Formula  Case  Theory  Remark  Mean abs(C_Q) of ⁷¹Ga for 4 sites with Ga as that atom [MHz]  ⁷¹Ga QCC magnitude (C_Q), min. of 4 sites where the metal is Ga [MHz]  Maximum absolute ⁷¹Ga quadrupolar coupling constant C_Q among 4 sites where that atom is Ga [MHz]  1σ scatter in the magnitude of C_Q(⁷¹Ga) over 4 sites occupied by Ga [MHz]
a-InGaZnO4 model prepared by cooling at 270 K/ps  metal with a share of the trapped electrons at an O vacancy holding one H (charge -1; with two electrons trapped on metals)  r2SCAN  such values missed their lab check; a learned potential made the glass; most sites may ionize in a larger cell; some sites include a lasting rearrangement of the glass; most sites are probably less stable than at charge +1  19.2  17.4  23.0  2.6